Computed values

Compound  Space group  Theory  Formation enthalpy [eV per atom]
InGa3Se6  P1  r2SCAN+rVV10  -0.68
GaScSiO₅  C2/m, No. 12  r²SCAN  -2.95